First-principles data

crystal, space group, system, method, remark, activation energy for migration along [001] neglecting zero-point energy [eV], diffusion barrier along [001] with r2SCAN zero-point correction [eV]
RuO2, P4_2/mnm, "migration of the Cl interstitial, at rest Cl takes a site of O and pushes that atom out", r2SCAN+rVV10 on rescaled r2SCAN geometries, "not checked against measurements; run without spin, though r2SCAN would give the crystal moments; an unconverged hop may be higher; reaching this path from the most stable site may cost more", 0.87, 0.84